Computed values

compound  symmetry  case  theory  remark  result
Nb$_8$AsP$_7$  Amm2, #38  sulfur-on-phosphorus substitution (site 4 of 5), site fraction 1/14  HSE06  doubtful: it includes the strain energy of another functional's geometry  energy of substitution -0.14 eV
CdPb$_3$SeTe$_3$  Cm, #8  -  r2SCAN  -  volume per atom 32.2 Å³/atom
W$_4$STe$_7$  Pm, #6  neutral tungsten monovacancy (site 3 of 4), 24-atom supercell, referenced to the pure elements  HSE06  doubtful: it includes the strain energy of another functional's geometry  defect formation energy 3.09 eV
Ni2Cu2Al2In  Amm2  -  r2SCAN  -  average bond length from In to its 14 closest atoms 2.770 Å
CuGeO$_3$  C2/m, #12  -  LDA  not the ground state  largest atomic spin magnetic moment 0.592 μB
Ni2AuSn4  R-3m  (11-20) surface, 8.4 Å film  r2SCAN  -  average DOS within approximately ±0.2 eV of the Fermi level 0.588 states/eV per atom
CrMo$_2$TaN$_2$  P4mm, #99  niobium-on-tantalum substitution, site fraction 1/4  PBEsol  -  average DOS within approximately ±0.4 eV of the Fermi level 0.487 states/eV per atom; spin polarisation near the Fermi level 21.35 %; total magnetization of the cell 6.737 μB; largest atomic spin magnetic moment 1.796 μB
Al$_3$IrLa  I4mm, #107  (100) surface, 10.7 Å thick  BLYP  -  electron work function 3.48 eV
AlSc$_2$InO$_6$  Cm, #8  -  LDA  doubtful: it includes the strain energy of another functional's geometry  InSc$_3$O$_6$–InAl$_3$O$_6$ mixing energy (Cm endmembers as reference) 28.44 meV atom⁻¹
Zr$_3$Se$_4$  C2/m, #12  (110) surface, 10.4 Å thick  HSE06  -  theoretical E$_g$ 0.00 eV
Ga$_2$SiSe  I$\bar{4}$2d, #122  -  HSE06  -  theoretical E$_g$ 1.81 eV
W$_2$InKO$_8$  P$\bar{3}$m1, #164  neutral hydrogen interstitial, 36-atom supercell, referenced to the pure elements  HSE06  -  defect formation energy 1.44 eV